Simulation summary

| Compound | Symmetry | Case | Method | Result |
|---|---|---|---|---|
| α-quartz silicon dioxide | - | (N_O–C_O) defect complex, charge +1, C1 symmetry, atom: the defect's N, with 1 C and 2 Si as neighbours | DFT (r2SCAN) | highest single-atom vibrational wavenumber with all other atoms frozen 999 cm^-1; second-highest vibrational wavenumber from the single-atom partial Hessian (all other atoms frozen) 729 cm^-1; lowest vibrational wavenumber from the single-atom partial Hessian (all other atoms frozen) 476 cm^-1 |
| alpha-aluminum oxide | R-3c | (N_O–F_O) defect complex, charge 0, C1 symmetry, atom: the defect's N, with 4 Al as neighbours | DFT (r2SCAN) | highest single-atom vibrational wavenumber with all other atoms frozen 851 cm^-1; second-highest vibrational wavenumber from the single-atom partial Hessian (all other atoms frozen) 740 cm^-1; lowest vibrational wavenumber from the single-atom partial Hessian (all other atoms frozen) 585 cm^-1 |
| beta-silicon nitride | - | (V_N–O_N) defect complex, charge 0, C1 but nearly Cs symmetry, atom: the defect's O, with 2 Si as neighbours | PBEsol at r2SCAN's lattice | highest single-atom vibrational wavenumber with all other atoms frozen 800 cm^-1 |
| 4H-SiC | P63mc | N on C's site next to a vacancy of C, 4H polytype, charge -1, Cs symmetry, atom: the defect's N, with 3 Si as neighbours | RPBE at r2SCAN's lattice | highest single-atom vibrational wavenumber with all other atoms frozen 699 cm^-1 |
| silicon-I | - | (O_i–Li_i) defect complex, charge +1, Cs symmetry, atom: the defect's Li, with 1 O and 10 Si as neighbours | DFT (r2SCAN) | highest single-atom vibrational wavenumber with all other atoms frozen 506 cm^-1; second-highest vibrational wavenumber from the single-atom partial Hessian (all other atoms frozen) 358 cm^-1; lowest vibrational wavenumber from the single-atom partial Hessian (all other atoms frozen) 356 cm^-1 |
| monoclinic HfO2 | P21/c | N on O's site next to Sr on Hf's site, charge +2, at a 3-fold site of O, C1 symmetry, atom: the defect's N, with 2 O, 3 Hf and 1 Sr as neighbours | DFT (r2SCAN) | highest single-atom vibrational wavenumber with all other atoms frozen 912 cm^-1; second-highest vibrational wavenumber from the single-atom partial Hessian (all other atoms frozen) 708 cm^-1; lowest vibrational wavenumber from the single-atom partial Hessian (all other atoms frozen) 318 cm^-1 |